Simulation summary

At the r²SCAN level, WAlGe (space group F222, No. 22) shows a R(450 nm) of 47 %, a R(550 nm) of 49 %, a R(633 nm) of 51 % and a R(650 nm) of 51 %.